Calculated properties

When an F atom (in F5Mo; bonded to Mo; F-Mo 1.87 Å) of reacted MoF6 (split into F5Mo (on O) and F (on Hf)) on aminated monoclinic HfO₂(001) slab with 3.8 NH₂ and 3.8 OH per nm², both in bridge sites (at a coverage of 0.95/nm²) is calculated with r²SCAN on r²SCAN+rVV10 geometries (remark: the surface is metastable, as it has a lower form; other products may be lower), the ground-state Bader charge of F is -0.60 e.